When the aqueous cleavage of the Ga-P bond of GaCl2(H2O)-PH2 (a cluster model of GaP) by HBr (3 further explicit waters, etchant at 1 mol/L, its parts already together, a path on which the metal first binds the new group) is calculated with ωB97M-V/SMD//B3LYP-D4 (remark: this method missed its lab check; in ωB97M-V/SMD it lies below a neighboring minimum, so is no barrier from that side; includes the metal's uptake of water; the metal may hold too few waters), the Gibbs free energy of TS3 (Ga-P bond cleavage) relative to the separated reactants at 25 °C is -15.3 kJ/mol.
When the aqueous cleavage of the Si-N bond of Si(NH2)2-NH in the ring Si(NH2)2NH(SiH2NH) (a cluster model of silicon nitride) by water (3 further explicit waters, in pure water, associative path) is calculated with DLPNO-CCSD(T)/CBS//B3LYP-D4 plus ωB97M-V/SMD solvation (remark: this method missed its lab check; in ωB97M-V/SMD it lies below a neighboring minimum, so is no barrier from that side), the Gibbs free energy of TS3 (Si-N bond cleavage and H transfer) relative to the separated reactants at 25 °C is -12.9 kJ/mol.
We ran r2SCAN-D4/SMD//B3LYP-D4 on the aqueous cleavage of the Si-N bond of Si(NHSiH3)(NH2)2-NHSiH3 (a cluster model of silicon nitride) by water (3 further explicit waters, in pure water, associative path) (remark: this method missed its lab check; in ωB97M-V/SMD it lies below a neighboring minimum, so is no barrier from that side) and found that its G$_{rel}$ of the 3rd TS (H transfer, T = 25 °C, zero at separated reactants) is 17.8 kJ/mol and its ΔG‡ of TS4 (Si–N bond scission) measured from the separated reactants at 25 °C is 8.9 kJ/mol.
When SiH$_{2}$(SiH$_{3}$)-SiH$_{3}$ + OH⁻ + N(CH$_{3}$)$_{4}$⁺ (aqueous Si–Si cleavage, Si cluster model) (microsolvated by 3 additional H2O, c(preassociated etchant) = 1 mol/L, associative path) is calculated with r2SCAN-D4/SMD//B3LYP-D4 (remark: this method missed its lab check; in ωB97M-V/SMD it lies below a neighboring minimum, so is no barrier from that side), the G$_{rel}$ of the 3rd TS (H transfer, T = 25 °C, zero at separated reactants) is 25.4 kJ/mol.
When the aqueous cleavage of the Si-O bond of Si(OH)F2-OSiH3 (a cluster model of SiO2) by HF2⁻ with NH4⁺ (3 further explicit waters, etchant at 1 mol/L, its parts already together, associative path) is calculated with PBE0-D3(BJ)/SMD//B3LYP-D4 (remark: this method missed its lab check; in ωB97M-V/SMD it lies below a neighboring minimum, so is no barrier from that side), the G(TS3, 2 H transfers) − ΣG(isolated reactants) at 25 °C is 14.2 kJ/mol and the Gibbs free energy change at 25 °C from the separated reactants to transition state 4 (H-transfer step) is 13.0 kJ/mol.
We ran r2SCAN-D4/SMD//B3LYP-D4 on the cleavage of the Si–H bond in the SiGe cluster model Si(GeH$_{3}$)$_{2}$(OH)-H by aqueous F⁻ (plus 3 explicit H2O, etchant conc. 1 M, proceeding associatively) (remark: this method missed its lab check; in ωB97M-V/SMD it lies below a neighboring minimum, so is no barrier from that side) and found that its G(TS3, 2 H transfers) − ΣG(isolated reactants) at 25 °C is 65.4 kJ/mol.
We ran LC-ωPBE-D3(BJ)/SMD//B3LYP-D4 on the aqueous cleavage of the Ge-O bond of Ge(OH)F2-OGe(OH)3 (a cluster model of GeO2) by water (3 further explicit waters, in pure water, associative path) (remark: this method missed its lab check; in ωB97M-V/SMD it lies below a neighboring minimum, so is no barrier from that side) and found that its G$_{rel}$ of the 3rd TS (H transfer, T = 25 °C, zero at separated reactants) is 3.6 kJ/mol and its Gibbs free energy change at 25 °C from the separated reactants to transition state 4 (H-transfer step) is 10.7 kJ/mol.
When HF$_{2}$⁻ attack on cluster-modeled low-k organosilicate (Si(CH$_{3}$)(OH)$_{2}$-OH) in water with Si-O bond rupture (plus 3 explicit H2O, etchant conc. 1 M, proceeding associatively) is calculated with PBE0-D3(BJ)/SMD//B3LYP-D4 (remark: this method missed its lab check), the Gibbs free energy of TS3 (Si-O bond cleavage) relative to the separated reactants at 25 °C is 45.4 kJ/mol and the product-complex free energy at 25 °C, referenced to the free reactants is 2.1 kJ/mol.
When the aqueous Ga(OH)$_{2}$(H$_{2}$O)-AsH$_{2}$ + H$_{3}$PO$_{4}$ reaction (Ga–As cleavage, GaAs cluster model) (1 further explicit water, etchant at 1 mol/L, a path on which the metal first binds the new group) is calculated with ωB97M-V/C-PCM//B3LYP-D4 (remark: this method missed its lab check; in ωB97M-V/SMD it lies below a neighboring minimum, so is no barrier from that side; includes the metal's uptake of water; the metal may hold too few waters), the Gibbs free energy of TS3 (Ga-As bond cleavage) relative to the separated reactants at 25 °C is -12.9 kJ/mol.
When the hydrolytic splitting of the SiF$_{3}$-OB(OH)$_{2}$ cluster (borosilicate glass model) at its Si-O linkage by H$_{3}$O⁺ in acidic aqueous solution (plus 3 explicit H2O, etchant conc. 1 M, proceeding associatively) is calculated with r2SCAN-D4/SMD//B3LYP-D4 (remark: this method missed its lab check; in ωB97M-V/SMD it lies below a neighboring minimum, so is no barrier from that side; probably too high, as the hydronium must stay beside the bond), the G$_{rel}$ of the 3rd TS (H transfer, T = 25 °C, zero at separated reactants) is 44.0 kJ/mol.
When the Si–N bond-breaking reaction between OH⁻ and SiF$_{2}$-NH in the Si3N4 model ring SiF$_{2}$NH(SiH$_{2}$NH)$_{2}$ under aqueous conditions (plus 3 explicit H2O, etchant conc. 1 M, proceeding associatively) is calculated with ωB97M-V/SMD//B3LYP-D4 (remark: this method missed its lab check; in ωB97M-V/SMD it lies below a neighboring minimum, so is no barrier from that side), the Gibbs free energy of TS3 (Si-N bond cleavage and H transfer) relative to the separated reactants at 25 °C is 4.3 kJ/mol.
We ran LC-ωPBE-D3(BJ)/SMD//B3LYP-D4 on the aqueous H$_{2}$O$_{2}$ etch step on an oxidized Ti nitride surface (cluster Ti(OH)$_{3}$-NHTi(OH)$_{3}$, Ti-N bond broken, O-O bond kept) (3 additional explicit water molecules, 1 M etchant, pathway in which the metal first binds the incoming group) (remark: this method missed its lab check; in ωB97M-V/SMD it lies below a neighboring minimum, so is no barrier from that side; includes the metal's uptake of water; the metal may hold too few waters; forms with a further bridge, which can be much lower, were left out) and found that its Gibbs energy at 25 °C of the third activated complex (formation of the Ti–O bond and transfer of hydrogen) taking the separated reactants as zero is -19.5 kJ/mol.
When H$_{2}$SO$_{4}$-mediated Si–N bond cleavage in the SiF$_{3}$-N(SiH$_{3}$)$_{2}$ cluster model of SiN_x in water (microsolvated by 3 additional H2O, c(preassociated etchant) = 1 mol/L, associative path) is calculated with ωB97M-V/SMD//B3LYP-D4 (remark: this method missed its lab check; in ωB97M-V/SMD it lies below a neighboring minimum, so is no barrier from that side), the G$_{rel}$ of the 3rd TS (H transfer, T = 25 °C, zero at separated reactants) is 38.0 kJ/mol.
We ran r2SCAN-D4/SMD//B3LYP-D4 on the reaction in water of the NH$_{2}$O⁻ anion with the silicon nitride model compound Si(NH$_{2}$)$_{3}$-NHSiH$_{3}$ to break the Si–N bond (plus 3 explicit H2O, etchant conc. 1 M, proceeding associatively) (remark: this method missed its lab check; in ωB97M-V/SMD it lies below a neighboring minimum, so is no barrier from that side) and found that its Gibbs free energy of TS3 (Si-N bond cleavage) relative to the separated reactants at 25 °C is 52.0 kJ/mol.
When the aqueous SiH$_{3}$-SnH$_{3}$ + HF$_{2}$⁻ reaction (Si–Sn cleavage, SiGeSn cluster model) (plus 3 explicit H2O, etchant conc. 1 M, proceeding associatively) is calculated with ωB97M-V/SMD//B3LYP-D4 (remark: this method missed its lab check; in ωB97M-V/SMD it lies below a neighboring minimum, so is no barrier from that side), the Gibbs energy at 25 °C of the third activated complex (formation of the Si–F bond and transfer of hydrogen) taking the separated reactants as zero is 38.0 kJ/mol.
We ran LC-ωPBE-D3(BJ)/SMD//B3LYP-D4 on the aqueous cleavage of the Ga-As bond of Ga(OH)2(H2O)-AsH2 (a cluster model of GaAs) by HF2⁻ (3 further explicit waters, etchant at 1 mol/L, a path on which the metal first binds the new group) (remark: this method missed its lab check; in ωB97M-V/SMD it lies below a neighboring minimum, so is no barrier from that side; the vibrations don't confirm a saddle; includes the metal's uptake of water; the metal may hold too few waters) and found that its Gibbs free energy of TS3 (Ga-As bond cleavage) relative to the separated reactants at 25 °C is 6.5 kJ/mol.